{"formula": "tetragonal N5Ta4", "sg": "I4/m", "case": "O_{i} diffusion, at the highest saddle for diffusion in three dimensions, O next to 3 Ta and 4 N, host N displaced off the lattice sites", "xc": "r2SCAN", "shortest O-Ta distance [Å]": 1.90, "shortest O-N distance [Å]": 2.22, "distance of O from the nearest ideal N site (a vacated one) [Å]": 1.36, "length of O's hop [Å]": 1.95}